First-principles data

At the DFT (PBEsol) level, an ordered Ge₀.₂₅Si₀.₇₅O₂(010) slab (Immm) (9.0 Å film) shows a computed smallest direct gap of 3.045 eV.
At the hybrid DFT (HSE06) level, an ordered Hf₀.₅Ti₀.₅O₂(010) slab (P2/c) (11.2 Å film) shows a computed smallest direct gap of 4.940 eV.